First-principles data

[DFT (r2SCAN)] Mn2BiSb (space group P63/mmc): volume = 23.5 Å³ per atom
[r2SCAN+rVV10] trigonal Mn1 Sb2 V1 (space group P-3m1): volume = 20.9 Å³ per atom